O on N's site next to interstitial H in BN (F-43m) (in its lowest form at each charge) was studied in HSE06 (remark: not checked against measurements), where its hydrostatic strain-induced shift in formation energy for charge state q = 0 at ΔV/V = -1.5% equals 175 meV, its hydrostatic strain-induced shift in formation energy for charge state q = 0 at ΔV/V = +1.5% equals -173 meV, its change in defect formation energy at -2% biaxial strain in the (001) plane, most favorable orientation, charge state 0 equals 362 meV, its change in defect formation energy at +2% biaxial strain in the (001) plane, most favorable orientation, charge state 0 equals -361 meV, its ΔE_form (-1% strain, uniaxial stress ∥ [110], q = 0, most stable orientation) equals 56 meV and its ΔE_form (+1% strain, uniaxial stress ∥ [110], q = 0, most stable orientation) equals -130 meV. the antipolar Pbca phase of HfO2 with Al and Nb substituted on 6.25% and 6.25% of the cation sites, respectively (stress-free, one quasi-random Hf28Al2Nb2O64 cell) was studied in PBEsol (remark: not checked against measurements), where its smallest pseudocubic lattice constant equals 4.959 Å, its median of the three pseudocubic lattice parameters equals 5.023 Å and its maximum pseudocubic lattice parameter equals 5.188 Å. the gas-phase reaction ZnMe(OiPr) → ZnMe + OiPr was studied in ωB97M-V//PBE0-D3(BJ) (remark: not checked against measurements), where its BDE at 298 K equals 369.2 kJ/mol, its ΔG (298 K, 1 bar) equals 322 kJ/mol, its ΔG (500 K, 1 bar) equals 287 kJ/mol and its ΔG (700 K, 1 bar) equals 253 kJ/mol. C on Nb's site in B-Nb2O5 (C2/c) was studied in r2SCAN, where its Bader charge on C for defect charge state q = +3 equals 2.36 e and its Bader charge on C for defect charge state q = -1 equals 2.37 e. the dissociation step *CH3C(C)OH → *CH3CC + *OH on the (0001) facet of Ru was studied in RPBE//rev-vdW-DF2 (remark: not checked against measurements), where its reaction energy for separately adsorbed reactants and products equals -0.14 eV. The reaction Zr(NMe2)4 → Zr(NMe2)3* + NMe2* (Zr(NMe2)4 = tetrakis(dimethylamido)zirconium) at a full inhibitor layer of acetylacetone (enol) (bound by Hacac → C5H7O2* + ½ H2; 2.7 per nm²) on pristine Cu(111) (1.48 nm² cell, gas at 10 Pa) was studied in transition-state theory on rev-vdW-DF2//r²SCAN+rVV10 (remark: not checked against measurements; a higher saddle may lie on the way; from a constrained structure, not a true saddle; the inhibitors move aside, over an unknown barrier; with estimated vibrations), where its log10 k_fwd (k_fwd in s⁻¹, adsorbed reactant) at 250 °C equals -0.7. Within RPBE-D3//r²SCAN+rVV10, acetylacetone (enol) adsorbed on β-Si3N4(0001) with 6.0 OH and 6.0 NH per nm² (coverage 0.67 per nm², intact) (remark: not checked against measurements; the surface is metastable, as it has a lower form) is found to have an electronic adsorption energy ΔE_ads, exothermic negative of -0.67 eV. Within scalar-relativistic LDA, an isolated pair of neutral V and Pb atoms (lowest electronic state found, relative to the separate atoms) (remark: not checked against measurements; lacks spin-orbit coupling, which matters here) is found to have an interaction energy at a separation of 1 Å of 185.7 eV, an interaction energy at a separation of 1.1 Å of 123.1 eV, an interaction energy at a separation of 1.2 Å of 82.02 eV, an interaction energy at a separation of 1.3 Å of 53.81 eV, an interaction energy at a separation of 1.4 Å of 34.82 eV and an interaction energy at a separation of 1.5 Å of 22.25 eV. An O atom (bonded to 4 Ga; 3.65 Å from the defect) at an O vacancy (charge +2; the missing O was bonded to 3 Ga; nearest metals Ga at 2.1 Å, Ga at 2.4 Å, Ga at 3.0 Å, Ga at 3.2 Å and Ga at 3.5 Å) in Ga2O3 in the amorphous phase was studied in LAK on r²SCAN geometries (remark: such values missed their lab check; a learned potential made the glass; the structure isn't a minimum in HSE06; includes a lasting rearrangement of the glass), where its electric quadrupole coupling constant C_Q of the O-17 nucleus equals 1.91 MHz. The reaction Hf(NMe2)4 → C8H23HfN4* + H* (by C-H scission; Hf(NMe2)4 = tetrakis(dimethylamido)hafnium) at a full inhibitor layer of (diethylamino)trimethylsilane (bound by SiMe3(NEt2) → SiC7H18N* + ½ H2; 2.0 per nm²) on bare W(110) (1.48 nm² cell, gas at 10 Pa) was studied in transition-state theory on optB88-vdW//r²SCAN+rVV10 (remark: not checked against measurements; an unconfirmed saddle; assumes that the H is carried off; its electronic state is in doubt; the inhibitors move aside, over an unknown barrier; with estimated vibrations), where its log10 of the net turnover frequency in s⁻¹ at 150 °C, neglecting competing reactions equals -10.6, its log10 of the net turnover frequency in s⁻¹ at 250 °C, neglecting competing reactions equals -9.9 and its log10 of the net turnover frequency in s⁻¹ at 350 °C, neglecting competing reactions equals -9.4. The reaction iPrOH → OiPr* + H* (by O-H scission, opening one of the surface's Si-O bonds; iPrOH = isopropanol) on a-SiO2 with a surface OH coverage of 4.1 per nm² (1.45 nm² cell) was studied in HSE06-D3(BJ)//r²SCAN+rVV10 (remark: r2SCAN+rVV10 missed its lab check on barriers; a higher saddle may lie on the way; a lower path may exist; one patch of a glass that a learned potential made; the slab has a lower form), where its E_TS − E_IS, with the adsorbed state as initial state (IS) equals 1.50 eV and its E_TS − E(separated reactants) equals 0.39 eV. Within HSE06 on r²SCAN geometries, an In atom (neighbours O at 2.09, 2.09, 2.14, 2.15 and 2.20 Å; nearest metal Ga at 2.79 Å; 4.57 Å from the defect) at an O vacancy (charge +1; the missing O was bonded to 1 In and 2 Ga; nearest metals Ga at 1.9 Å, In at 2.2 Å, Ga at 2.6 Å, Zn at 3.2 Å and Zn at 3.3 Å) in low-density a-InGaZnO4 (ρ = 4.75 g/cm³) (remark: a learned potential made the glass; this form is never the stable one in HSE06) is found to have a s-orbital spin population in the atom's PAW sphere of 0.005 electrons, an atomic p spin population (PAW sphere) of 0.002 electrons and a d-projected spin population within the atomic PAW sphere of 0.001 electrons. wurtzite GaN with In on 16.7% of the cation sites (stress-free, one quasi-random Ga40In8N48 cell) was studied in r²SCAN+rVV10 (remark: not checked against measurements), where its electromechanical coupling factor kt² equals 2.2 %. The ledge along [010] on the (100)-oriented surface of cubic TiN (titanium nitride) (Fm-3m) (unreconstructed, one layer high, from the vicinal (301) surface with terraces 6.3 Å wide) was studied in PBEsol (remark: rough, as it depends on the slab's thickness; such dipoles came out smaller than the few measured ones), where its step dipole moment per repeat unit (positive when it reduces the work function) equals -0.008 D. Within a collision-limit estimate on ωB97M-V//PBE0-D3(BJ) with Lindemann falloff, the gas-phase reaction WCl4 → WCl3 + Cl (remark: not checked against measurements) is found to have a log₁₀ k_ub (s⁻¹), upper bound at T = 300 °C and p(N2) = 100 Pa of -16.7. Within RPBE on r²SCAN+rVV10 geometries, one Pt atom on free-standing monolayer 1H-MoS2 with two S vacancies, one in each face and as close as they can be (remark: not checked against measurements) is found to have an activation energy for penetration of the sheet from the site where it lands of 3.07 eV.